First-principles data

| compound | system | theory | remark | ¹¹⁵In NQCC (C_Q) [MHz] |
|---|---|---|---|---|
| reduced-density amorphous InGaZnO₄ (ρ = 5.24 g cm⁻³) | In atom (bonded to 5 O at 2.05 to 2.29 Å), defect-free, quenched sample 2 | r²SCAN with semicore states | such values missed their lab check, which had only other elements; a learned potential made the glass | -213 |